{"formula": "the aqueous conversion of [Ru(NH3)2(H2O)4]⁴⁺ (octahedral, triplet) to [Ru(NH3)2(H2O)5]⁴⁺ (capped trigonal prismatic, singlet)", "case": "balanced by liquid water", "xc": "LC-ωPBE-D3(BJ)/SMD//B3LYP-D4 with no outer waters", "remark": "not checked against measurements", "standard Gibbs energy change at 25 °C [kJ/mol]": 61.7}
{"formula": "aqueous conversion of [Zn(C5H7NO4)(H2O)3] (trigonal bipyramidal, singlet, ligand bound by 1 amine N and 1 carboxyl O) to [Zn(C5H7NO4)(H2O)] (tetrahedral, singlet, ligand bound by 1 amine N and 2 carboxyl O)", "case": "balanced by liquid water; ligand, in any protonation state: L-glutamate", "xc": "ωB97M-V/SMD//B3LYP-D4 with no outer waters", "remark": "not checked against measurements", "standard Gibbs energy change at 25 °C [kJ/mol]": -4.5}
{"formula": "aqueous conversion of [Hf(C2H4NO2)(C2H5NO2)(OH)(H2O)3]²⁺ (pentagonal bipyramidal, singlet, ligand bound by 1 amine N and 2 carboxyl O, protonated at amine N) to [Hf(C2H5NO2)2(OH)2(H2O)2]²⁺ (pentagonal bipyramidal, singlet, ligand bound by 3 carboxyl O, protonated at amine N ×2)", "case": "balanced by liquid water; ligand, in any protonation state: glycinate", "xc": "ωB97M-V/SMD//B3LYP-D4 with no outer waters", "remark": "not checked against measurements", "standard Gibbs energy change at 25 °C [kJ/mol]": -3.3}
{"formula": "aqueous conversion of [Mn(C10H12N2O8)(H2O)]²⁻ (pentagonal bipyramidal, sextet, ligand bound by 2 amine N and 4 carboxyl O) to [Mn(C10H12N2O8)]²⁻ (octahedral, sextet, ligand bound by 2 amine N and 4 carboxyl O)", "case": "balanced by liquid water; ligand, in any protonation state: ethylenediaminetetraacetate", "xc": "LC-ωPBE-D3(BJ)/SMD//B3LYP-D4 with no outer waters", "remark": "not checked against measurements", "standard Gibbs energy change at 25 °C [kJ/mol]": -8.1}
{"formula": "aqueous conversion of [Ti(C6H6O7)(OH)(H2O)2]⁺ (distorted octahedral, singlet, ligand bound by 1 alcohol O and 2 carboxyl O, protonated at carboxyl O ×2) to [Ti(C6H7O7)(OH)2(H2O)2]⁺ (octahedral, singlet, ligand bound by 1 alcohol OH and 1 carboxyl O, protonated at carboxyl O ×2 and coordinated alcohol O)", "case": "balanced by liquid water; ligand, in any protonation state: citrate", "xc": "ωB97M-V/SMD//B3LYP-D4 with no outer waters", "remark": "not checked against measurements", "standard Gibbs energy change at 25 °C [kJ/mol]": 17.7}
{"formula": "aqueous conversion of [Co(C3H3O4)(H2O)5]²⁺ (octahedral, singlet, ligand bound by 1 carboxyl O, protonated at carboxyl O) to [Co(C3H4O4)(OH)(H2O)4]²⁺ (octahedral, quintet, ligand bound by 1 carboxyl O, protonated at carboxyl O ×2)", "case": "balanced by liquid water; ligand, in any protonation state: malonate", "xc": "PBE0-D3(BJ)/SMD//B3LYP-D4 with no outer waters", "remark": "not checked against measurements", "standard Gibbs energy change at 25 °C [kJ/mol]": 3.0}
{"formula": "aqueous conversion of [Ru(C2O4)3]³⁻ (octahedral, doublet, ligand bound by 6 carboxyl O) to [Ru(C2O4)3(H2O)]³⁻ (octahedral, doublet, ligand bound by 5 carboxyl O)", "case": "balanced by liquid water; ligand, in any protonation state: oxalate", "xc": "ωB97M-V/SMD//B3LYP-D4 with no outer waters", "remark": "not checked against measurements", "standard Gibbs energy change at 25 °C [kJ/mol]": 33.1}
{"formula": "aqueous conversion of [Fe(C7H5O2)(H2O)5]²⁺ (octahedral, sextet, ligand bound by 1 carboxyl O) to [Fe(C7H6O2)(OH)(H2O)4]²⁺ (octahedral, sextet, ligand bound by 1 carboxyl O, protonated at carboxyl O)", "case": "balanced by liquid water; ligand, in any protonation state: benzoate", "xc": "PBE0-D3(BJ)/SMD//B3LYP-D4 with no outer waters", "remark": "not checked against measurements", "standard Gibbs energy change at 25 °C [kJ/mol]": 2.1}